Computed values

crystal	system	theory	remark	energy of the heaped or upright form less the flat-lying form [eV]
copper cluster (5 atoms) on α-phase Al2O3(0001) (fluorinated, 15.3 μ-F per nm²)	before reaction with the surface	DFT (PBEsol)	the same calculation in r2SCAN+rVV10 missed its lab check; the program warned about an electronic state	-0.07
Zn6/Ru(0001)	before reaction with the surface	DFT (PBEsol)	the same calculation in r2SCAN+rVV10 missed its lab check; a larger cell may hold a lower, longer shape	1.03
adsorbed silver cluster of 5 atoms on clean distorted cubic TaN(100)	before reaction with the surface	r2SCAN+rVV10	this method missed its lab check; a larger cell may hold a lower, longer shape; the slab's magnetism may be an artefact; a soft, vacancy-free slab, unlike the real crystal	0.45
6-atom copper cluster on the bare (001) face of β-Mo2N	before reaction with the surface	RPBE	the same calculation in r2SCAN+rVV10 missed its lab check; the heaped form may be barely stable, or a saddle; the flat form isn't level	1.34
a 4-atom Sb cluster on graphene	unreacted with the surface	rev-vdW-DF2	the same calculation in r2SCAN+rVV10 missed its lab check	-1.75
a 6-atom W cluster on monolayer MoSe2	unreacted with the surface	DFT (PBEsol)	the same calculation in r2SCAN+rVV10 missed its lab check	-3.27
Cu_4 cluster on α-cristobalite SiO2(101) with 4.9 Si-CH3 groups per nm²	before reaction with the surface	HSE06+D3(BJ)//r2SCAN+rVV10	the same calculation in r2SCAN+rVV10 missed its lab check; the flat form isn't level	-0.22
Cu4 cluster adsorbed on Si(111) with 1 ML H (H to top Si atom ratio of 1:1)	before reaction with the surface	r2SCAN+rVV10	this method missed its lab check; rests on an intact structure that is metastable against reacting with the surface	0.21
Ni_2 on monolayer h-BN	before reaction with the surface	r2SCAN+rVV10	this method missed its lab check	-0.19
Ru4/Cu(111)	before reaction with the surface	RPBE	the same calculation in r2SCAN+rVV10 missed its lab check; its magnetic state differs between methods	1.77
cluster of 6 Ir atoms on the bare monoclinic HfO2(-111) surface	before reaction with the surface	DFT (PBEsol)	the same calculation in r2SCAN+rVV10 missed its lab check; rests on an intact structure that is metastable against reacting with the surface	0.03
a 4-atom Pd cluster on TiN(111), with a full layer of NH in the places of the next N	unreacted with the surface	r2SCAN+rVV10	this method missed its lab check; a lower flat form between the capping groups may have been missed; an idealized termination	-0.93
tantalum cluster (n = 5) on a bare TaC(100) substrate	before reaction with the surface	DFT (PBEsol)	the same calculation in r2SCAN+rVV10 missed its lab check	0.03
Cu_2 on single-layer WSe2	before reaction with the surface	HSE06+D3(BJ)//r2SCAN+rVV10	the same calculation in r2SCAN+rVV10 missed its lab check	-0.09
a 4-atom Cu cluster on monolayer MoTe2	unreacted with the surface	HSE06+D3(BJ)//r2SCAN+rVV10	the same calculation in r2SCAN+rVV10 missed its lab check	0.05
Ta_6 on single-layer MoS2	before reaction with the surface	HSE06+D3(BJ)//r2SCAN+rVV10	the same calculation in r2SCAN+rVV10 missed its lab check; rests on an intact structure that is metastable against reacting with the surface; the program warned about an electronic state	-2.17